Simulation summary

Compound, Symmetry, Case, Functional, Remark, Result
the gas-phase abstraction ZrCl4 + CH3 → ZrCl3 + CH3Cl, -, -, transition-state theory with Eckart tunneling on ωB97M-V//ωB97X-D3(BJ), not checked against measurements, high-pressure-limit log₁₀(reaction efficiency per collision) at 100 °C -16.8; high-pressure-limit log₁₀(reaction efficiency per collision) at 200 °C -14.0; high-pressure-limit log₁₀(reaction efficiency per collision) at 300 °C -12.1; high-pressure-limit log₁₀(reaction efficiency per collision) at 400 °C -10.8
a-Al2O3 with a surface OH coverage of 7.2 per nm², -, "reaction O-H* + GaCl3 → O-GaCl2* + HCl, 1.11 nm² periodic slab model", rev-vdW-DF2//r2SCAN+rVV10, not checked against measurements; one patch of a glass that a learned potential made; other bonds change too; the slab has a lower form, energy change of reaction from isolated reactants to adsorbed products -0.91 eV; ΔE_rxn (separated reactants → separated products) -0.57 eV; desorption energy of the gaseous by-product 0.34 eV
O diffusion along the Σ13 (31-40)[0001] symmetric tilt grain boundary in hcp Ru, -, -, r²SCAN, this method missed its lab check, "[0001] diffusion activation energy, migration plus any defect formation 0.83 eV; [5-720] diffusion activation energy, migration plus any defect formation 1.67 eV; activation energy in the easiest direction minus the bulk value -0.31 eV; activation energy in the easiest direction minus the bulk value, plus the segregation energy -2.15 eV"
bixbyite In2O3, "Ia-3, no. 206", "point defect O_i, charge +1, spin 1/2, about C1 symmetry, nucleus: In with 6 O at 2.12 to 2.24 Å, 4.62 Å from the atom with the most spin", HSE06, -, ¹¹⁵In nuclear quadrupole coupling constant 145 MHz; η_Q 0.74; N↑ − N↓ in the atom's Voronoi cell 0.000 electrons
hydrolysis of the Si–H bond of the silicon cluster model SiH(SiH3)2-H in water, -, "no further explicit waters, etchant at 1 mol/L, direct path with no adduct", ωB97M-V/C-PCM//B3LYP-D4, this method missed its lab check; the change with temperature is unreliable, log10 of the Eyring rate constant per bond (s⁻¹) in pure water at 80 °C -14.2; log10 of the Eyring rate constant per bond (s⁻¹) in pure water at 160 °C -10.0
HF-aided aqueous reaction of water with the SiO2 model cluster Si(OSiH3)(OH)2-OSiH3 that breaks the Si–O bond, -, "with 3 extra explicit water molecules and 1 M etchant, via an associative route other than the lowest route identified", ωB97M-V/SMD//B3LYP-D4, this method missed its lab check, ΔG‡ at 25 °C (maximum rise in G from the reactants or any prior minimum) 90.6 kJ/mol
amorphous InGaZnO4 of low density (5.53 g/cm³), -, "O atom (bonded to 2 Ga and 2 Zn; to 2 Ga and 3 Zn without the defect; 3.51 Å from the defect) at interstitial H (charge -1; as a hydroxyl; nearest metals Zn at 2.4 Å, Zn at 2.4 Å, Ga at 2.5 Å, In at 2.9 Å and Ga at 2.9 Å)", HSE06 on r2SCAN geometries, "such values missed their lab check; a learned potential made the glass; metals trap two of the electrons, and in HSE06 such forms are almost never as stable as charge +1; includes a lasting rearrangement of the glass", electric quadrupole coupling constant C_Q of the O-17 nucleus 1.10 MHz
"Mo(110), with half a layer of O in threefold hollows (2×1)", -, "Ga atom (bonded to 3 C, and to O of the surface) of intact adsorbed GaEt3, coverage 0.89 per nm²", RPBE ΔSCF on r2SCAN+rVV10 geometries, "not checked against measurements; at best metastable, as a reacted form is lower", "core-level Ga 2p3/2 binding-energy shift (relative to Ga bonded to 3 C in gaseous GaEt3, after adding the adsorbate-free surface's work function) -1.91 eV"
the gas-phase dissociative electron attachment e⁻ + Hf(NCO) → Hf + NCO⁻, -, -, CCSD(T)//ωB97X-D3(BJ), not checked against measurements; an atom's spin-orbit lowering may be too small, thermodynamic threshold (T = 0 K) 1.74 eV
ruthenium silicide (Ru2Si), "Pnma, no. 62", "free-standing [001] NW (diameter 0.45 nm), 9 atoms/cell, cell formula Ru6Si3, 300 K, I ∥ wire axis", PBEsol on rescaled r2SCAN geometries, not checked against measurements; partly reconstructed from the ideal cut, ballistic electrical conductance for a chemical potential shift of -0.2 eV 1.33 G₀; ballistic electrical conductance for a chemical potential shift of -0.1 eV 1.05 G₀; ballistic electrical conductance for a chemical potential shift of +0.1 eV 0.987 G₀; ballistic electrical conductance for a chemical potential shift of +0.2 eV 0.959 G₀
GaF3 (amorphous), -, "reaction Ga(CH3)2* + F* + CH4(g) → Ga(CH3)3* + HF(g) at a top Ga atom (originally bonded to 5 F), in-plane supercell area: 1.39 nm2", RPBE//r2SCAN+rVV10, not checked against measurements; a state may be metastable; one site of one small amorphous model, ligand uptake energy (negative = exothermic) 0.88 eV
SiO2 on Si(001) under 1.5% biaxial tension, -, O atom (bonded to 2 Si at 1.61 to 1.64 Å with an angle of 165°; 1.6 Å from the defect's centre; 0.3 Å into the amorphous SiO2 from the interface) at a Si dangling bond (backed by two Si and one O) (charge 0; spin moment 1 μB; 0.8 Å into the Si from the interface) in a stack, HSE06 ΔSCF, atoms' shifts narrowly missed their lab check; one small model of the interface; the mean of any spin-split line, O 1s binding energy shift relative to the average inside the defect-free amorphous SiO2 -1.09 eV
wurtzite GaN with Be on 12.5% of the cation sites and Hf on 12.5% of the cation sites, -, "stress-free, one quasi-random Ga36Be6Hf6N48 cell", r²SCAN, not checked against measurements, cell length a 3.202 Å; lattice constant c 5.115 Å
the gas-phase dissociation SeEtF → SeF + C2H5, -, -, ωB97M-V//ωB97X-D3(BJ), not checked against measurements, bond dissociation energy at 0 K 2.66 eV
"OH- and H-covered (10-10) face of GaN (one OH on each topmost gallium, one H on each topmost nitrogen)", -, "etch step *Ga + *OH + HCl(g) → *Ga-Cl + H2O(g) (HCl turning OH into H2O), lateral cell size: 0.99 nm²", RPBE//r2SCAN+rVV10, not checked against measurements; a higher saddle may lie on the way; the saddle covers only a later part of the step, "activation barrier with respect to the path's initial configuration 0.31 eV; ΔE_TS vs. isolated reactants 0.08 eV; effective activation energy E_a,eff (largest rise from any state to any subsequent state, desorption included) 0.31 eV"
amorphous In-Zn oxide (In:Zn = 1:1), -, "O atom (bonded to 3 In and 1 Zn at 2.08 to 2.25 Å), defect-free, quenched sample 2", LAK on r2SCAN geometries, such values missed their lab check; a learned potential made the glass, electric quadrupole coupling constant C_Q of the O-17 nucleus -2.77 MHz
gaseous Te(SiMe3)2, -, -, PBE0-D3(BJ), -, "Te-Si bond distance, center to ligand 2.511 Å; IAO atomic charge at the Te center -0.29 e; atoms-in-molecules (AIM) charge of the central Te atom -1.01 e"
gaseous dimethylamine (HNMe2), -, "C atom (bonded to 3 H and N; one of 2 alike), isolated molecule", HSE06 ΔSCF on r2SCAN+rVV10 geometries, -, "C 1s CEBE (vs. vacuum, calibrated to one measured line) 291.42 eV; ΔBE(C 1s) vs. gas-phase CH4 (reference C bonded to 4 H) 0.58 eV"
single Ru atom adsorbed on Pt(100), -, -, transition-state theory on r2SCAN+rVV10, "this method missed its lab check on barriers; the prefactor is assumed, and may be tenfold off", "site-exchange rate per path with a top-layer atom, 25 °C 590000 s⁻¹; site-exchange rate per path with a top-layer atom, 100 °C 1.3e+07 s⁻¹; site-exchange rate per path with a top-layer atom, 250 °C 4.6e+08 s⁻¹; site-exchange rate per path with a top-layer atom, 400 °C 3.3e+09 s⁻¹"
(101) face of alpha-cristobalite SiO2 carrying 4.9 hydroxyls per square nanometre as single silanols, -, "O atom (in C7H12HfNO2; bonded to H, O and Hf; donating an H bond to O) of the adsorbed product of the step O-Hf(C5H5)(NMe2)2* + H2O2 → O-Hf(C5H5)(NMe2)(OOH)* + HNMe2 (earlier: HfCp(NMe2)3 binds at O-H and loses NMe2 as HNMe2), adsorbed at an areal density of 0.61/nm²", r2SCAN ΔSCF on r2SCAN+rVV10 geometries, "not checked against measurements; the product may have lower forms; less sure, as electrons probably drifted into a level that the hole pulls down", BE(O 1s) − BE(O 1s of O bonded to H and O in gaseous H2O2) -2.01 eV; final-state (screening) part of the O 1s shift (relative to O bonded to H and O in gaseous H2O2) -2.45 eV
Al-doped polar orthorhombic Hf0.5Zr0.5O2 (Pca2₁) with Al on 6.25% of cation sites and charge-compensating vacancies on 1.56% of O sites, -, "-2% biaxially strained (111) film, disorder represented by a single Hf15Zr15Al2O63 SQS, concerted polarization flip via Pbcm as the oxygens pass between cations from one side of their plane to the other", r2SCAN+rVV10, the polar phase is strongly distorted, "average anion displacement during polarization switching, measured against the cations 0.810 Å; average effective charge carried by an anion during switching -2.01 e"
gas-phase reaction Ta(NtBu)(NMe2)3 + NH3 → Ta(NtBu)(NH2)(NMe2)2 + HNMe2, -, -, ωB97M-V//PBE0-D3(BJ), not checked against measurements, "enthalpy change of the reaction at 298 K 11.8 kJ/mol; Δ_rG (298 K, 1 bar) 0.0 kJ/mol; Δ_rG (500 K, 1 bar) -9 kJ/mol; Δ_rG (700 K, 1 bar) -18 kJ/mol"
a-InGaZnO (In:Ga:Zn = 1:2:1), -, "In atom (neighbours O at 2.09, 2.10, 2.13 and 2.22 Å; H at 2.23 Å; nearest metal Ga at 2.76 Å; 1.84 Å from the defect) at an O vacancy holding one H (charge 0; as H on metal; the missing O was bonded to 1 In, 2 Ga and 1 Zn; nearest metals Ga at 1.7 Å, In at 1.8 Å, Ga at 2.1 Å, Zn at 2.6 Å and Zn at 3.6 Å)", r²SCAN, not checked against measurements; a learned potential made the glass; this method's Ga and In couplings were 30 to 70% too small in two measured radicals; the isotropic part lacks core polarization; this form is never the stable one in HSE06, isotropic hyperfine constant A_iso of ¹¹⁵In 1367 MHz; ¹¹⁵In hyperfine coupling tensor principal component (smallest in magnitude) 1300 MHz; ¹¹⁵In A-tensor principal value (middle by absolute value) 1304 MHz; A_max(¹¹⁵In) (hyperfine principal value of largest magnitude) 1496 MHz
"free-standing Hf0.5Zr0.5O2 slab (parent phase: monoclinic P21/c, orientation: (001), cation layers: 6)", -, "alternating Hf/Zr layers, coverage of 1 HF per 27 Å² surface cell on each side", r2SCAN+rVV10, not checked against measurements; sensitive to the arrangement of H, "Δd_1,2/d_bulk (cation layers counted from the higher-vacuum-level face) 1.0 %; Δd_2,3/d_bulk (cation layers counted from the higher-vacuum-level face) 0.6 %; Δd_3,4/d_bulk (cation layers counted from the higher-vacuum-level face) 0.7 %; Δd_4,5/d_bulk (cation layers counted from the higher-vacuum-level face) 0.6 %; Δd_5,6/d_bulk (cation layers counted from the higher-vacuum-level face) 1.0 %"